Simulation summary

r2SCAN predicts that Sc3Mn2PtGe3 (Amm2) has a slope of ln(magnetic moment) vs. ln(volume) of 0.69 and a bulk modulus (K) of 107 GPa.

r2SCAN predicts that MoRh (P4/mmm) has a ⟨q_Bader⟩(Mo) of 0.68 e and a ⟨q_Bader⟩(Rh) of -0.68 e.

r2SCAN+rVV10 predicts that Na3LaAc2Te6 (C2/m) has a ΔE_f of -1.6 eV per atom.

r2SCAN gives Sr8RhPdAu2 (P2/m) (remark: metallic, and in good metals electrons carry most of the heat) a B/G of 2.24, a v_l of 2.85 km/s, a transverse sound velocity of 1.51 km/s, a v_m of 1.68 km/s, a θ_Debye of 147 K and a minimal lattice thermal conductivity (k_min) of 0.28 W/(m·K).

r2SCAN gives BaCu2In5 (Immm) (remark: metallic, and in good metals electrons carry most of the heat) a B/G of 1.76, a v_l of 3.62 km/s, a transverse sound velocity of 2.06 km/s, a v_m of 2.29 km/s, a θ_Debye of 237 K and a minimal lattice thermal conductivity (k_min) of 0.52 W/(m·K).

r2SCAN gives CaScAuZn (P4mm) an EFG tensor eigenvalue V_zz for Ca of -1.61 ×10²¹ V/m², a Ca quadrupolar asymmetry parameter η_Q of 0.00, a size of the Ca NMR quadrupolar coupling C_Q of 1.59 MHz, a highest nuclear quadrupole resonance frequency of calcium of 0.341 MHz, an EFG tensor eigenvalue V_zz for Sc of 1.50 ×10²¹ V/m² and a Sc quadrupolar asymmetry parameter η_Q of 0.00.

r2SCAN+rVV10 gives C9H14N2O2 (P-1) an average Bader volume of C of 7.4 Å^3, an average Bader volume of H of 6.0 Å^3, an average Bader volume of O of 17.3 Å^3 and an average Bader volume of N of 13.2 Å^3.

r2SCAN+rVV10 predicts that Cr2PSe6 (P-31m) has a ΔE_f of -0.5 eV per atom.

r2SCAN gives CrSnSeF2 (P4/mmm) a real dielectric function ε_1(633 nm) of 8.7 and an imaginary dielectric function ε_2(633 nm) of 18.

r2SCAN+rVV10 predicts that Ba8As5Se (I-4) has a K_0 of 35 GPa.

r2SCAN gives La2Au4ZnGe3 (P-4m2) a lanthanum 5d density of states at the Fermi energy per eV per lanthanum atom of 0.66, a lanthanum 4f density of states at the Fermi energy per eV per lanthanum atom of 0.11, a gold 5d density of states at the Fermi energy per eV per gold atom of 0.094, a zinc 3d density of states at the Fermi energy per eV per zinc atom of 0.007, a germanium 4s density of states at the Fermi energy per eV per germanium atom of 0.034 and a germanium 4p density of states at the Fermi energy per eV per germanium atom of 0.31.

r2SCAN gives AgAu4 (Immm) a nearest-neighbour Au–Au distance of 2.88 Å and a nearest-neighbour Ag–Ag distance of 2.90 Å.